Calculated properties

crystal & space group & system & theory & remark & result \\
\hline
hexagonal HgKSb & P63/mmc & neutral V(K), 24-atom host supercell, chemical potentials taken from the elemental phases & MACE-MPA-0 (machine-learned potential) & - & defect formation energy 1.54 eV \\
monoclinic WZnO4 & P2/c & (001) slab, 5.0 Å slab & vdW-DF & - & VBM depth below vacuum 7.76 eV \\
CuPt-type In0.5Ga0.5As & - & (11-20) slab, 4.2 Å slab & LDA & - & VBM depth below vacuum 5.24 eV \\
AgCuS & Pnma & Se substituting for S, 1 in 8 & r2SCAN & - & length of lattice vector a 8.117 Å; unit cell dimension b 4.000 Å; c-axis lattice parameter 6.626 Å; mean dopant–neighbour distance over the 5 closest atoms 2.480 Å; change in average atomic volume 0.943 % \\
monoclinic NbTaY2O8 & C2 & La(Y) (site 2 of 2), substituted fraction x = 1/4 & HSE06@PBE & - & theoretical widest band gap in the vicinity of the Fermi level 5.705 eV; theoretical HOMO-LUMO energy gap ΔEHL 5.705 eV \\
orthorhombic MoW3Ta & Fmm2 & - & EAM (force field) & - & V/N 16.2 A^3/atom \\
CoAg3 & Pm-3m & - & EAM (force field) & not the ground state & VRH shear modulus G 46.58 GPa; polycrystalline Young's modulus (Hill) 124.4 GPa; highest zone-center phonon frequency of the computed cell 200.4 1/cm; alloy formation energy referenced to the Fm-3m phases of silver and cobalt 133.6 meV atom⁻¹; Hill-averaged Poisson ratio 0.336; polycrystalline P-wave velocity 4.304 km/s \\
MnZnF2Cl2 & Cmmm & - & PET-OMat-S (machine-learned potential) & - & VRH shear modulus G 22.11 GPa; polycrystalline Young's modulus (Hill) 59.69 GPa \\
orthorhombic GeTi3O8 & C222 & N(O) (site 1 of 3), with 12.5% nitrogen & PBEsol & - & net spin magnetic moment per cell 1 Bohr magnetons; maximum site-projected spin moment 0.505 Bohr magnetons \\
rhombohedral CrCsS2 & R-3m & (11-20) slab, 5.5 Å slab & PBEsol & - & maximum site-projected spin moment 2.771 Bohr magnetons \\
CuP2 & P21/c & (110) surface, 7.1 Å film & PBEsol & - & E_vac − EF 4.65 eV \\
trigonal ordered Ga0.5Al0.5Bi & P3m1 & (11-20) slab, 4.5 Å slab & PBEsol & - & EA 3.65 eV \\